a-HfO₂ on a-Al₂O₃, O vacancy (charge 0; 0.5 Å into the amorphous HfO2 from the interface; nearest its centre are Hf at 1.8 Å, Al at 1.8 Å and O at 2.2 Å) in a stack by PBEsol on HSE06 geometries (remark: atoms' shifts narrowly missed their lab check; one small model of the interface) => defect-induced initial-state ΔE_B(Hf 4f) for one atom at a distance of 3.2 Å from the defect center 0.12 eV, defect-induced ΔE_B(O 1s) (initial state, one atom 3.5 Å from the defect center, lower of 2 distinct values there) -0.06 eV, initial-state O 1s core-electron binding energy shift (ΔCEBE) induced by the defect on one atom lying 3.5 Å from its centre, the higher in value of 2 classes at that radius 0.02 eV, defect-induced initial-state ΔE_B(O 1s) for one atom at a distance of 3.7 Å from the defect center 0.00 eV, defect-induced initial-state ΔE_B(Al 2p) for one atom at a distance of 3.9 Å from the defect center -0.05 eV